Formula & Symmetry & Theory & DOS at E$_F$ [per eV per atom] \\
\hline
Fe$_2$Rh$_3$Si & Cmmm & r²SCAN & 0.48 \\